Computed values

Compound  Symmetry  System  Theory  Remark  Result
tetragonal Pb₄SnSe₂Te₃  I4mm, tetragonal  -  HSE06 hybrid DFT  -  calculated lowest direct bandgap 0.506 eV
monoclinic Cu₂CdSiS₂Se₂  C2, monoclinic  +1.5% shear strain between [100] and [010]  mTASK  -  calculated lowest direct bandgap 1.833 eV
monoclinic MnSnS₄  P2/m, monoclinic  spins alternating (100) planes  r2SCAN+rVV10  -  net spin moment 0.00 Bohr magnetons per atom
monoclinic C₂H₂N₄O₁₂  P2₁/c, monoclinic  +2.4% biaxial strain in the (010) plane  r2SCAN meta-GGA  doubtful  directional harmonic mean hole mass ⟨1/mh*⟩⁻¹ 5.163 mₑ
tetragonal PdCu₂Ag  P4/mmm, tetragonal  -  DFT-LDA  -  atomic volume 13.1 Å³ per atom
trigonal Cs₂MoI₃Br₃  P3̄m1, trigonal  -2% biaxial strain in the (0001) plane  PET-OMat-S (machine-learned potential)  -  atomic volume 41.1 Å³ per atom
tetragonal PbSnTe₂  P4/mmm, tetragonal  -  r2SCAN meta-GGA  -  bulk modulus B 43 GPa
tetragonal Ni₅CuGa₄  P4/mmm, tetragonal  -0.8% biaxial strain in the (001) plane  r2SCAN meta-GGA  -  a-axis lattice constant 2.857 Å; unit-cell parameter c 14.32 Å; density 9.035 g/cc; average nearest-neighbor distance 2.466 Å; shortest center-to-vertex distance in the Ni coordination polyhedron 2.434 Å; maximum distance from Ni to its first-shell neighbors 2.923 Å
LaAuZn2Si  Imm2  -  GGA-PBEsol  -  formation energy from the elements -0.58 eV per atom
NaAg3C4N4S4  P1  -  sX-LDA  -  calculated lowest direct bandgap 3.880 eV
Hf4BP3  Pm-3m  -  vdW-DF3-opt1  -  density of states within about 0.2 eV of the Fermi energy 0.339 states/eV per atom; Voigt–Reuss–Hill shear modulus 95.49 GPa; Young's modulus (Voigt–Reuss–Hill average) 239.4 GPa; stiffness matrix element C11 400.1 GPa; stiffness matrix element C12 42.57 GPa; stiffness matrix element C44 61.03 GPa
BaNpO3  Pm-3m  -  TM  -  net spin moment 0.60 Bohr magnetons per atom